Calculated properties

1. amorphous indium gallium zinc oxide with an atomic ratio of In:Ga:Zn = 5:1:6, O atom (bonded to 3 In and 1 Zn; 3.24 Å from the defect) at an O vacancy (charge +2; the missing O was bonded to 2 In and 2 Zn; nearest metals Zn at 2.2 Å, In at 2.2 Å, Zn at 2.6 Å, In at 2.6 Å and Ga at 3.3 Å): r2SCAN meta-GGA (remark: not checked against measurements; a learned potential made the glass; without the cell's charged background, about 0.2 eV higher per unit of positive charge; with the core hole its sign may differ) initial-state O 1s binding energy relative to the average for oxygen in the defect-free film 0.35 eV, defect-induced initial-state shift in the O 1s binding energy of the same atom -0.01 eV